rutile CrO2 (P42/mnm), (100) surface, 11.0 Å film by PBEsol → specific surface energy 1.14 J/m2
InAlB2P4 (R3m), neutral Al vacancy, 32-atom cell by LDA → D(E) averaged from about 0.4 eV below to about 0.4 eV above EF 0.204 states/eV per atom
Al2CO (P-6m2) by HSE06@PBE → calculated electronic band gap 3.03 eV
GeCrTe₃, vanadium dopant on a Cr site in a sheet, 25% V-doped by PBE → vertical distance between the top and bottom atoms 3.468 Å, mean dopant–neighbour distance over the 6 closest atoms 2.805 Å, relative change in area per atom 0.561 %